[r²SCAN] intermetallic YPtBi [F-43m, no. 216], Ag dopant on a Pt site (AgPt), 1 in 8: calculated occupied-unoccupied gap = 0.000 eV
[PBE+D3(BJ)] SnSSe [P3m1, no. 156], P dopant on a S site (PS) (site 2 of 3), 1 in 12 (remark: doubtful: the moment doesn't fit the electron count, so bands are partly filled on this k-mesh): calculated occupied-unoccupied gap = 0.000 eV